According to r²SCAN, hcp Sr (P63/mmc) (remark: without LO-TO splitting) has a top zone-centre optical mode of 92 cm^-1.